Calculated properties

* tetragonal Ba16YAg8Sc7O32 (I4/mmm): HSE06 calculated band gap with spin-orbit coupling 3.11 eV